Computed values

We ran SG4 on the (010) surface of Y2Rh2Zn in C2/c (5.3 Å film) (remark: doubtful: it includes the strain energy of another functional's geometry) and found that its surface energy is 1.51 J m⁻².